DFT results

[r²SCAN+rVV10] bare InP(110), reaction SiH4(g) → SiH3* + H* (dissociative adsorption; SiH3 goes to the P atom and H to the In atom) at two top atoms that surface each other across a trough (bare In and bare P), 1.47 nm² surface cell (remark: charges from the smooth valence density): Bader partial charge q of the In reaction center in the transition state = 0.94 e, Bader partial charge q of the P reaction center in the transition state = -1.10 e, Bader partial charge q of the Si reaction center in the transition state = 2.43 e, Bader partial charge q of the H reaction center in the transition state = -0.43 e